Simulation summary

r2SCAN molecular dynamics predicts that one impact of a neutral 25 eV Xe atom on amorphous SiO2 with 4.1 Si-CH3 per nm² (incident along the normal, aimed at a point 0.1 Å from the highest Si atom, on a line that passes 1.28 Å from H 1.7 Å above the top and 1.40 Å from C 0.8 Å above the top, slab at 0 K) (remark: the total energy wasn't well conserved; one trajectory, not a mean; a learned potential made the glass) has a kinetic energy of the retained atoms at the end of the 533 fs run of 4.79 eV, a potential-energy increase ΔEp in the final frame, at 533 fs of 5.43 eV and a total energy absorbed by the damping that represents the bulk at the final time of 533 fs of 14.73 eV. r2SCAN molecular dynamics gives one impact of a neutral 50 eV Ar atom on Si(100)-(2×1):F with one F per dimer Si atom (incident at 55° from the normal, on a line that passes 1.84 Å from F 1.5 Å above the top and 1.23 Å from F 1.5 Å above the top, slab at 0 K) (remark: one trajectory, not a mean) a kinetic energy of the retained atoms at the end of the 535 fs run of 9.57 eV, a potential-energy increase ΔEp in the final frame, at 535 fs of 18.26 eV and a total energy absorbed by the damping that represents the bulk at the final time of 535 fs of 17.77 eV. r2SCAN molecular dynamics gives one impact of a neutral 25 eV Kr atom on Si0.5Ge0.5(100)-(2×1), with one Cl on each dimer atom (incident along the normal, on a line that passes 0.53 Å from Cl 2.0 Å above the top and 1.22 Å from Ge at the top, slab at 0 K) (remark: one trajectory, not a mean) a kinetic energy of the retained atoms at the end of the 583 fs run of 4.44 eV, a potential-energy increase ΔEp in the final frame, at 583 fs of 11.49 eV and a total energy absorbed by the damping that represents the bulk at the final time of 583 fs of 8.32 eV. r2SCAN molecular dynamics gives one impact of a neutral 25 eV O atom on clean Ru(0001) (at normal incidence, aiming point 0.1 Å from the highest Ru atom, line of incidence 0.10 Å from surface Ru and 1.48 Å from Ru at a depth of 2.0 Å, substrate at 0 K) (remark: the pseudopotentials make the closest collision's repulsion too high; one trajectory, not a mean) a kinetic energy of the retained atoms at the end of the 128 fs run of 4.69 eV, a potential-energy increase ΔEp in the final frame, at 128 fs of 6.06 eV and a total energy absorbed by the damping that represents the bulk at the final time of 128 fs of 0.28 eV. r2SCAN molecular dynamics gives one impact of a neutral 50 eV Ar atom on p(2×2)-reconstructed clean Ge(100) with buckled dimers (at normal incidence, aiming point 0.1 Å from the highest Ge atom, line of incidence 0.10 Å from surface Ge and 1.87 Å from Ge at a depth of 1.6 Å, substrate at 0 K) (remark: the slab is thin for this impact; one trajectory, not a mean) a kinetic energy of the retained atoms at the end of the 440 fs run of 3.90 eV, a potential-energy increase ΔEp in the final frame, at 440 fs of 13.16 eV and a total energy absorbed by the damping that represents the bulk at the final time of 440 fs of 20.19 eV. r2SCAN molecular dynamics gives one impact of a neutral 25 eV Ar atom on hydroxylated monoclinic HfO2(-111), 2.3 terminal and 2.3 bridging OH groups per square nanometre, after 4.6 OH-to-fluorine exchanges per square nanometre (vertical incidence, aimed 0.1 Å from the highest Hf, line passing 1.88 Å from an F at z = +0.6 Å and 0.10 Å from an Hf at z = −0.4 Å (z up from the top), slab 0 K) (remark: the total energy wasn't well conserved; one trajectory, not a mean) a kinetic energy of the retained atoms at the end of the 391 fs run of 4.62 eV, a potential-energy increase ΔEp in the final frame, at 391 fs of 6.20 eV and a total energy absorbed by the damping that represents the bulk at the final time of 391 fs of 3.91 eV. r2SCAN molecular dynamics gives one impact of a neutral 25 eV F atom on free sheet of graphene (incident along the normal, on a line that passes 1.10 Å from C at the top and 1.11 Å from C at the top, slab at 0 K) (remark: one trajectory, not a mean) a kinetic energy of the retained atoms at the end of the 185 fs run of 8.39 eV, a potential-energy increase ΔEp in the final frame, at 185 fs of 10.57 eV and a total energy absorbed by the damping that represents the bulk at the final time of 185 fs of 2.76 eV. r2SCAN molecular dynamics predicts that one impact of a neutral 5 eV H atom on reconstructed bare β-Si3N4(0001) (incidence along the surface normal, lateral distance 1.78 Å to the N atom 0.8 Å below the top and 0.46 Å to the Si atom 1.9 Å below the top, slab temperature 0 K) (remark: the error in the total energy is over a tenth of the energy lost; one trajectory, not a mean) has a kinetic energy of the retained atoms at the end of the 87 fs run of 0.21 eV, a potential-energy increase ΔEp in the final frame, at 87 fs of 0.16 eV and a total energy absorbed by the damping that represents the bulk at the final time of 87 fs of 0.07 eV.